With r²SCAN with spin–orbit coupling, we obtain for free holes in NbLuSr2O6 (space group P21/c, monoclinic) a thermoelectric power at 600 K and a carrier density of 1e+18 cm⁻³ of 819 μV/K, a thermoelectric power at 600 K and a carrier density of 1e+19 cm⁻³ of 621 μV/K, a thermoelectric power at 600 K and a carrier density of 1e+20 cm⁻³ of 423 μV/K and a thermoelectric power at 600 K and a carrier density of 1e+21 cm⁻³ of 230 μV/K.
With HSE06 with spin–orbit coupling, we obtain for n-type carriers in MoNa5O4N (space group Cmcm, orthorhombic) a thermoelectric power at 600 K and a carrier density of 1e+18 cm⁻³ of -724 μV/K, a thermoelectric power at 600 K and a carrier density of 1e+19 cm⁻³ of -526 μV/K, a thermoelectric power at 600 K and a carrier density of 1e+20 cm⁻³ of -328 μV/K and a thermoelectric power at 600 K and a carrier density of 1e+21 cm⁻³ of -138 μV/K.
Calculations on n-type carriers in trirubidium hydrogen diselenate (Rb3HSe2O8) (space group C2/c, monoclinic) with r²SCAN with spin–orbit coupling yield a thermoelectric power at 600 K and a carrier density of 1e+18 cm⁻³ of -512 μV/K, a thermoelectric power at 600 K and a carrier density of 1e+19 cm⁻³ of -316 μV/K and a thermoelectric power at 600 K and a carrier density of 1e+20 cm⁻³ of -138 μV/K.
With HSE06 with spin–orbit coupling, we obtain for free holes in wurtzite indium antimonide (space group P63mc, hexagonal) a thermoelectric power at 600 K and a carrier density of 1e+18 cm⁻³ of -13 μV/K, a thermoelectric power at 600 K and a carrier density of 1e+19 cm⁻³ of 252 μV/K and a thermoelectric power at 600 K and a carrier density of 1e+20 cm⁻³ of 128 μV/K.
Calculations on free holes in Cs3N4H12F3 (space group I-43d, cubic) with HSE06 with spin–orbit coupling (remark: The holes are so heavy that they may hop rather than move in bands, which the calculation assumes) yield a thermoelectric power at 600 K and a carrier density of 1e+18 cm⁻³ of 818 μV/K, a thermoelectric power at 600 K and a carrier density of 1e+19 cm⁻³ of 620 μV/K, a thermoelectric power at 600 K and a carrier density of 1e+20 cm⁻³ of 421 μV/K and a thermoelectric power at 600 K and a carrier density of 1e+21 cm⁻³ of 223 μV/K.
Calculations on free holes in CaSr4O5 (space group I4/m, tetragonal) with r²SCAN with spin–orbit coupling yield a thermoelectric power at 600 K and a carrier density of 1e+18 cm⁻³ of 837 μV/K, a thermoelectric power at 600 K and a carrier density of 1e+19 cm⁻³ of 639 μV/K, a thermoelectric power at 600 K and a carrier density of 1e+20 cm⁻³ of 442 μV/K and a thermoelectric power at 600 K and a carrier density of 1e+21 cm⁻³ of 253 μV/K.
Calculations on n-type carriers in yttrium oxyorthogermanate (Y2GeO5) (space group P21/c, monoclinic) with HSE06 with spin–orbit coupling yield a thermoelectric power at 600 K and a carrier density of 1e+18 cm⁻³ of -490 μV/K, a thermoelectric power at 600 K and a carrier density of 1e+19 cm⁻³ of -294 μV/K and a thermoelectric power at 600 K and a carrier density of 1e+20 cm⁻³ of -122 μV/K.
With HSE06 with spin–orbit coupling, we obtain for n-type carriers in ZrP2O6F2 (space group P-3m1, trigonal) a thermoelectric power at 600 K and a carrier density of 1e+18 cm⁻³ of -649 μV/K, a thermoelectric power at 600 K and a carrier density of 1e+19 cm⁻³ of -451 μV/K, a thermoelectric power at 600 K and a carrier density of 1e+20 cm⁻³ of -256 μV/K and a thermoelectric power at 600 K and a carrier density of 1e+21 cm⁻³ of -83 μV/K.
Calculations on n-type carriers in lanthanum oxycarbonate (La2O2(CO3)) (space group C2/c, monoclinic) with r²SCAN with spin–orbit coupling yield a thermoelectric power at 600 K and a carrier density of 1e+18 cm⁻³ of -691 μV/K, a thermoelectric power at 600 K and a carrier density of 1e+19 cm⁻³ of -493 μV/K, a thermoelectric power at 600 K and a carrier density of 1e+20 cm⁻³ of -297 μV/K and a thermoelectric power at 600 K and a carrier density of 1e+21 cm⁻³ of -114 μV/K.
Calculations on n-type carriers in CuPt-ordered AlGaAs2 with HSE06 with spin–orbit coupling yield a thermoelectric power at 600 K and a carrier density of 1e+18 cm⁻³ of -336 μV/K, a thermoelectric power at 600 K and a carrier density of 1e+19 cm⁻³ of -190 μV/K and a thermoelectric power at 600 K and a carrier density of 1e+20 cm⁻³ of -149 μV/K.
With HSE06 with spin–orbit coupling, we obtain for n-type carriers in zinc tetraborate (ZnB4O7) (space group Cmcm, orthorhombic) a thermoelectric power at 600 K and a carrier density of 1e+18 cm⁻³ of -534 μV/K, a thermoelectric power at 600 K and a carrier density of 1e+19 cm⁻³ of -337 μV/K, a thermoelectric power at 600 K and a carrier density of 1e+20 cm⁻³ of -156 μV/K and a thermoelectric power at 600 K and a carrier density of 1e+21 cm⁻³ of -55 μV/K.
Calculations on free holes in Rh2BaSi9 (space group C2/c, monoclinic) with r²SCAN with spin–orbit coupling (remark: The undoped crystal's own electrons and holes change the coefficient by 10 μV/K or more up to 10¹⁹ per cm³ at 300 K, up to 10²⁰ at 600 K and up to 10²⁰ at 900 K, and the second set's often at heavier doping and lower temperature too. Those values hang on the gap, and on giving electrons and holes the same relaxation time. HSE06 gives these bands a gap of 0.33 eV) yield a thermoelectric power at 600 K and a carrier density of 1e+18 cm⁻³ of 100 μV/K, a thermoelectric power at 600 K and a carrier density of 1e+19 cm⁻³ of 137 μV/K, a thermoelectric power at 600 K and a carrier density of 1e+20 cm⁻³ of 228 μV/K and a thermoelectric power at 600 K and a carrier density of 1e+21 cm⁻³ of 100 μV/K.
Calculations on n-type carriers in α-NaFeO2-type potassium bismuth sulfide with HSE06 with spin–orbit coupling yield a thermoelectric power at 600 K and a carrier density of 1e+18 cm⁻³ of -492 μV/K, a thermoelectric power at 600 K and a carrier density of 1e+19 cm⁻³ of -297 μV/K and a thermoelectric power at 600 K and a carrier density of 1e+20 cm⁻³ of -129 μV/K.
With r²SCAN with spin–orbit coupling, we obtain for free holes in ZnMg3O4 (space group Cmmm, orthorhombic) a thermoelectric power at 600 K and a carrier density of 1e+18 cm⁻³ of 907 μV/K, a thermoelectric power at 600 K and a carrier density of 1e+19 cm⁻³ of 708 μV/K, a thermoelectric power at 600 K and a carrier density of 1e+20 cm⁻³ of 510 μV/K and a thermoelectric power at 600 K and a carrier density of 1e+21 cm⁻³ of 311 μV/K.
With HSE06 with spin–orbit coupling, we obtain for holes in MgRuSn4 (space group I4/mcm) a thermoelectric power at 600 K and a carrier density of 1e+18 cm⁻³ of 3 μV/K, a thermoelectric power at 600 K and a carrier density of 1e+19 cm⁻³ of 3 μV/K, a thermoelectric power at 600 K and a carrier density of 1e+20 cm⁻³ of 5 μV/K and a thermoelectric power at 600 K and a carrier density of 1e+21 cm⁻³ of 8 μV/K.
Calculations on free holes in NASICON lithium titanium phosphate with r²SCAN with spin–orbit coupling yield a thermoelectric power at 600 K and a carrier density of 1e+18 cm⁻³ of 690 μV/K, a thermoelectric power at 600 K and a carrier density of 1e+19 cm⁻³ of 492 μV/K, a thermoelectric power at 600 K and a carrier density of 1e+20 cm⁻³ of 296 μV/K and a thermoelectric power at 600 K and a carrier density of 1e+21 cm⁻³ of 116 μV/K.